Simulation summary

Crystal & Space group & Case & Theory & Mean atomic volume [Å³/atom] \\
\hline
monoclinic AgFeO(SeO$_{3}$) & P2$_{1}$/c & - & r2SCAN+U+rVV10 & 12 \\
hexagonal Ni$_{2}$NbSi (nickel niobium silicide) & P6$_{3}$/mmc & - & r²SCAN & 12 \\
tetragonal Cu$_{2}$Sc$_{3}$S$_{3}$ (copper scandium sulfide) & I4/mmm & - & r²SCAN & 17 \\
trigonal aluminum monofluoride & P3 & - & r²SCAN & 13 \\
orthorhombic BiGa$_{3}$O$_{6}$ (bismuth gallium oxide) & P2$_{1}$2$_{1}$2$_{1}$ & no spin & r2SCAN+U+rVV10 & 11 \\
NiAgZnBi2 & P1 & - & r2SCAN+rVV10 & 23 \\
hexagonal VMo$_{3}$N$_{4}$ (vanadium molybdenum nitride) & P6$_{3}$mc & - & r²SCAN & 10 \\
NbN2 & C2/m & - & r²SCAN & 15 \\